According to DFT-PBE, the (001) surface of CuAl5 (space group P2/m) (13.3 Å film) (remark: doubtful: it includes the strain energy of another functional's geometry) has a γ_surf of 0.75 J m⁻².
At the DFT-PBE level, a (100)-oriented BiNbO8Si2 surface (space group I-4m2) (3.4 Å film) shows a γ_surf of 0.60 J m⁻².
At the DFT-PBE level, a (110)-oriented PtZnZr2 surface (space group P4mm) (9.5 Å film) (remark: doubtful: it includes the strain energy of another functional's geometry) shows a γ_surf of 1.35 J m⁻².
At the DFT (r2SCAN) level, a (11-20)-oriented PbSeSnTe surface (space group R3m) (8.8 Å film) shows a γ_surf of 0.22 J m⁻².
According to DFT (LDA), a (110)-oriented ordered Hf0.5Ti0.5O2 surface (space group I41/amd) (4.8 Å film) (remark: doubtful: it includes the strain energy of another functional's geometry) has a γ_surf of 1.35 J m⁻².
According to SevenNet-l3i5 (machine-learned potential), a (110)-oriented ordered Sc0.5Al0.5N surface (space group P4/mmm) (4.3 Å film) has a γ_surf of 0.92 J m⁻².
At the DFT (r2SCAN) level, a (10-10)-oriented hexagonal iron monogermanide surface (space group P6/mmm) (15.6 Å film) (remark: doubtful: it includes the strain energy of another functional's geometry) shows a γ_surf of 1.27 J m⁻².
At the optB86b-vdW level, a (100)-oriented B27 titanium monosilicide surface (12.9 Å film) (remark: doubtful: it includes the strain energy of another functional's geometry) shows a γ_surf of 2.68 J m⁻².
At the DFT-PBEsol level, the (11-20) surface of Cs2PtC2 (space group P-3m1) (11.2 Å film) shows a γ_surf of 0.27 J m⁻².
According to SevenNet-0 (machine-learned potential), a (100)-oriented η2-AlCu surface (18.9 Å film) has a γ_surf of 1.06 J m⁻².
According to SevenNet-l3i5 (machine-learned potential), a (11-20)-oriented AgCo surface (space group P-6m2) (5.3 Å film) has a γ_surf of 1.15 J m⁻².
According to DFT-PBEsol, a (010)-oriented Lu2N3Y surface (space group Immm) (7.2 Å film) (remark: doubtful: it includes the strain energy of another functional's geometry) has a γ_surf of 1.39 J m⁻².
At the DFT (r2SCAN) level, a (110)-oriented B1 tantalum(IV) carbide surface (4.7 Å film) shows a γ_surf of 3.65 J m⁻². In the lab, TaC (phase not stated) shows a mean surface energy of 1.29 J/m² (1373 K).
At the PET-OMAD-S (machine-learned potential) level, a (11-20)-oriented Cl4LaRb surface (space group R-3m) (7.6 Å film) shows a γ_surf of 0.10 J m⁻².
According to DFT (r2SCAN), a (010)-oriented ordered Hf0.5Ti0.5Se2 surface (space group P21/m) (7.7 Å film) has a γ_surf of 0.43 J m⁻².
According to DFT-PBEsol, a (100)-oriented CN2Ti3 surface (space group C2/m) (13.5 Å film) has a γ_surf of 3.55 J m⁻².